Calculated properties

Hf (P63/mmc), (0001)[1-100] shear loading, all other σ_ij = 0 / r2SCAN / separation of the neighboring hafnium atoms pulled apart most when sheared to 14% strain: 3.417 Å / separation of the neighboring hafnium atoms pulled apart most when sheared to 15.4% strain: 3.473 Å / separation of the neighboring hafnium atoms pulled apart most when sheared to 17.5% strain: 3.571 Å / separation of the neighboring hafnium atoms pulled apart most when sheared to 21% strain: 3.969 Å